Simulation summary

The S_O–Si_Hf pair in m-hafnium dioxide (charge 0, at a 4-fold site of O, C1 symmetry, local vibrational mode: the only one, mainly a stretch of O-Si) was studied in HSE06 at r2SCAN's lattice (remark: its lab check passed, but had no case like this; may lie within the host's longitudinal optical band), where its harmonic frequency equals 859 cm-1.
heavily lead-doped germanium (Fd-3m, 3.12% of sites substituted, 1.4×10²¹ cm⁻³) (periodic array of neutral dopants, at the undoped r2SCAN lattice, no spin-orbit coupling, conduction band edge taken at L) was studied in r²SCAN (remark: not checked against measurements), where its VBM shift upon doping, with host-core alignment equals 0.079 eV, its retained spectral weight at the valence band maximum (VBM) equals 96 %, its Pb share of the VB edge equals 5.0 %, its host-core-aligned shift of the conduction band minimum (CBM) with doping equals 0.006 eV, its band-unfolding weight of the CBM state equals 96 % and its Pb share of the CB edge equals 3.0 %.
Within PBEsol on rescaled r2SCAN geometries, interstitial P in TiAl (P4/mmm) (under 1 bar of P2, if no compound forms) (remark: not checked against measurements; run without spin, though r2SCAN would give the crystal moments; beyond the dilute limit, so only a formal value) is found to have a log₁₀ ceq (dissolved P atoms per host atom, T = 100 °C) of 0.2.
Co(CO)3(NO)-adsorbed hydroxylated m-ZrO2 (-111) surface, 4.5 bridging OH groups/nm² (coverage 0.75 per nm², intact) was studied in rev-vdW-DF2//r2SCAN+rVV10 (remark: not checked against measurements), where its adsorption energy E_ads (negative = exothermic) equals -0.45 eV.
monoclinic Hf0.5Zr0.5O2, space group P21/c, doped with strontium (3.12% of cation sites) and containing 1.56% compensating oxygen vacancies (clamped to the polar phase's (001) plane at +1% biaxial strain, in its own lowest orientation, one quasi-random Zr16Hf15SrO63 cell) was studied in HSE06 on r2SCAN+rVV10 geometries (remark: not checked against measurements), where its calculated band gap (counting any defect levels) equals 5.36 eV.
Within HSE06, Al,Ga-codoped polar orthorhombic (Pca2_1) ZrO2 with Al on 6.25% and Ga on 6.25% of the cation sites and compensating vacancies on 3.12% of the O sites (stress-free, one quasi-random Zr28Al2Ga2O62 cell, single domain, axis 1 the long one and 3 along the polarization as counted from fluorite) (remark: not checked against measurements; the polar phase is strongly distorted) is found to have a piezoelectric coefficient d33 of -1.8 pm/V, a piezoelectric coefficient d31 of -2.4 pm/V, a piezoelectric coefficient d32 of -2.7 pm/V, a piezoelectric coefficient d15 of -4.1 pm/V, a piezoelectric coefficient d24 of 11.2 pm/V and a d33,f with in-plane substrate clamping, along c of -3.22 pm/V.
Within PBE0-D3(BJ)/SMD//B3LYP-D4, aqueous silicon–hydrogen bond oxidation in the Si(SiH3)(SnH3)(OH)–H cluster model of SiGeSn with HO2⁻ as the oxidizing agent (3 further explicit waters, etchant at 1 mol/L, multistep oxidation) (remark: this method missed its lab check; the change with temperature is unreliable) is found to have a log10(k_Eyring/s⁻¹) per bond at 80 °C with 1 mol/L etchant of 4.3.
gaseous SnCl2(NMe2)2 (name: dichlorobis(dimethylamido)tin) was studied in B2GP-PLYP-D3(BJ)//ωB97X-D3(BJ) (remark: not checked against measurements), where its IP_vert equals 8.59 eV, its adiabatic ionization energy equals 7.82 eV, its electron affinity E(optimized neutral) − E(optimized anion) equals 1.53 eV and its E(neutral) − E(anion) at the anion's equilibrium geometry equals 2.74 eV.
the gas-phase reaction PH2(OEt) → PH3 + MeCHO was studied in ωB97M-V//PBE0-D3(BJ) (remark: not checked against measurements), where its ΔH‡_298K for a single step equals 321.2 kJ/mol, its one-step free-energy barrier, ΔG‡, at T = 298 K and p = 1 bar equals 321 kJ/mol, its one-step free-energy barrier, ΔG‡, at T = 500 K and p = 1 bar equals 321 kJ/mol and its one-step free-energy barrier, ΔG‡, at T = 700 K and p = 1 bar equals 320 kJ/mol.
Within transition-state theory with Eckart tunneling on PBE0-D3(BJ)//ωB97X-D3(BJ), the gas-phase protolysis Ga(CH3)3 + N2H4 → Ga(NH2NH)(CH3)2 + CH4 (remark: the same calculation in ωB97M-V missed its lab check on rates) is found to have a log₁₀ of the rate coefficient in cm³ molecule⁻¹ s⁻¹ at 100 °C in the high-pressure limit of -21.1, a log₁₀ of the rate coefficient in cm³ molecule⁻¹ s⁻¹ at 200 °C in the high-pressure limit of -19.6, a log₁₀ of the rate coefficient in cm³ molecule⁻¹ s⁻¹ at 300 °C in the high-pressure limit of -18.6 and a log₁₀ of the rate coefficient in cm³ molecule⁻¹ s⁻¹ at 400 °C in the high-pressure limit of -17.8.
Within B2GP-PLYP-D3(BJ)//ωB97X-D3(BJ), the As(CF3) + H channel of gas-phase AsH(CF3) dissociation (remark: not checked against measurements) is found to have a bond strength (BDE, 0 K) of 2.86 eV.
Within PBE0-D3(BJ)/SMD//B3LYP-D4, the aqueous cleavage of the Si-Si bond of SiH(GeH3)2-SiH3 (a cluster model of SiGe) by F⁻ (3 further explicit waters, etchant at 1 mol/L, associative path) (remark: this method missed its lab check; the vibrations don't confirm a saddle) is found to have a Gibbs energy of activation Δ‡G for TS1 measured from the isolated reactants (formation of the Si-F bond, 25 °C) of 63.1 kJ/mol.
Within HSE06, interstitial C in zinc-blende GaAs (F-43m) (charge 0, spin 1, about Cs symmetry, nucleus: As with 1 C at 1.84 Å and 2 Ga at 2.41 Å, 1.84 Å from the atom with the most spin) (remark: the isotropic part lacks core polarization; in a test radical the isotropic part was over 25% off the all-electron value) is found to have an isotropic part of the ⁷⁵As hyperfine interaction of 15.7 MHz and a b(⁷⁵As) (anisotropic hf term, A∥ = a + 2b) of 107 MHz.
Within optB88-vdW//rev-vdW-DF2, rhodium(V) fluoride (P21/c) (remark: not checked against measurements; open d shells are described poorly without a U) is found to have a harmonic-phonon reaction enthalpy for formation from solid Rh and F2 gas (298 K, 1 bar) of -1.463 eV/atom.
Within RPBE//rev-vdW-DF2, CCHO/Ru(10-15) (remark: the same calculation in rev-vdW-DF2 missed its lab check) is found to have an E_form (ref. CH4(g), H2O(g), H2(g)) of 2.50 eV.
Within r2SCAN+rVV10//rev-vdW-DF2, CF3C(O)CCOH/Ir(211) (remark: the same calculation in rev-vdW-DF2 missed its lab check on binding energies) is found to have a ΔG_ads (harmonic approximation, 200 °C, 10 Pa) of -3.39 eV, a ΔG_ads (harmonic approximation, 300 °C, 10 Pa) of -3.06 eV and a ΔG_ads (harmonic approximation, 400 °C, 10 Pa) of -2.74 eV.